Calculated properties

crystal & space group & theory & shear modulus G [GPa] & tensile modulus [GPa] \\
\hline
Pt₃Ru₂V₄ & I4/mmm, no. 139 & r2SCAN & 93 & 248 \\
Ag₅Cu & P4/nmm, no. 129 & r2SCAN & 29 & 79 \\
C₃TaW₃ & Pm3̄m, no. 221 & r2SCAN & 226 & 561 \\
Hf2NbOs4Ga & P4/mmm & r2SCAN & 130 & 333 \\
BiCaO₆VZn & Pnma, no. 62 & r2SCAN & 34 & 90 \\
Al₃Rh₂Ru₂Ti₂ & I4/mmm, no. 139 & r2SCAN & 86 & 227 \\
Ba₂HfN₄Zr & Pmma, no. 51 & r2SCAN & 44 & 116 \\
MgN₄Zr₃ & I4/mmm, no. 139 & r2SCAN & 174 & 421 \\